DFT results

a-InGaZnO4 model prepared by cooling at 3 K/ps, O atom (bonded to 2 In, 1 Ga and 1 Zn; 3.95 Å from the defect) at interstitial H (charge -1; as H on metal; nearest metals Zn at 1.7 Å, In at 1.8 Å, In at 2.8 Å, Ga at 3.3 Å and Zn at 3.5 Å) by LAK on r²SCAN geometries (remark: such values missed their lab check; a learned potential made the glass; usually not the lowest form at this charge) → ¹⁷O quadrupole coupling C_Q (eQV_zz/h) -2.72 MHz